Computed values

Fr2GeO3(010) slab in C2/m by r²SCAN => surface energy 0.21 J/m^2
MgHgAs8 in C2221 by HSE => theoretical Eg 0.32 eV
Bi-II by r2SCAN, with independent particles => film extinction coefficient at 193 nm 1.80, n_film(193 nm) 0.91, film thickness required to reach an optical density of 3 at 193 nm 63 nm
Re4Os2Ir in Cmcm by r2SCAN, with independent particles => film extinction coefficient at 365 nm 3.99, n_film(365 nm) 4.27
Ag4Au3Zn in P4/mmm by r²SCAN => current spin polarisation (positive for majority spin) 0.00 %, smallest unscreened plasma frequency for any polarisation direction 7.46 eV, ωp (maximum over directions) 7.63 eV, ρλ figure of merit 10.9 10⁻¹⁶ Ω m², minimum ρλ over the transport axes 10.7 10⁻¹⁶ Ω m², ρλ along the worst axis 11.0 10⁻¹⁶ Ω m²
monoclinic V6C5 in C2/m by r²SCAN => phonon-limited resistivity at room temperature along the most conductive direction (r2SCAN) 25.39 uOhm cm, maximum-to-minimum directional resistivity ratio from the r²SCAN functional 1.40, ρph(77 K) from Ziman's formula with r2SCAN 1.42 uOhm cm, phonon-limited TCR at room temperature 0.493 % per K, Drude relaxation time at room temperature (r2SCAN) 15.2 fs, r2SCAN plasma frequency 3.25 eV
SnBi4As3 in R3m, (0001) surface by r²SCAN => surface energy 0.15 J/m^2
ordered InAs0.125P0.875(311) slab in F-43m by r2SCAN+rVV10 => surface energy 0.99 J/m^2
MoTc4Si3 in C2/m, (21-1) surface by r²SCAN => surface energy 2.39 J/m^2
ordered Mg0.5Cd0.5I2(01-14) slab in P-3m1 by r2SCAN+rVV10 => surface energy 0.21 J/m^2
Li2NiSi2 in I41/amd, temperature: 300 by r²SCAN => four-phonon (4ph) share of scattering among the phonons responsible for heat transport at room temperature from the Peierls–Boltzmann equation in r2SCAN 3.8 %, cutoff MFP giving half of the total lattice thermal conductivity at room temperature by the BTE with the r2SCAN meta-GGA 30.4 nm
RhTa5O14 in P-1 by HSE => theoretical Eg 3.02 eV